DFT results

## amorphous InGaZnO₄ with 6.9 OH per 100 Å² of surface, reaction O-H* + Ru(EtCp)2 → O-Ru(EtCp)* + EtCpH (Ru(EtCp)2 = bis(ethylcyclopentadienyl)ruthenium) at a full inhibitor layer of (dimethylamino)trimethylsilane (bound by SiMe3(NMe2) + H* → SiC3H9* + C2H7N; 3.4 per nm²), surface cell area 1.16 nm², p = 10 Pa
transition-state theory on rev-vdW-DF2//r2SCAN+rVV10 results
remark: not checked against measurements; crowded by its periodic images; from a constrained structure, not a true saddle; one patch of a glass that a learned potential made; the final products' energy is unknown; the slab has a lower form; with estimated vibrations
log10 of the net rate per site in s⁻¹, ignoring competing reactions (150 °C): -56.1
log10 of the net rate per site in s⁻¹, ignoring competing reactions (250 °C): -45.7
log10 of the net rate per site in s⁻¹, ignoring competing reactions (350 °C): -38.6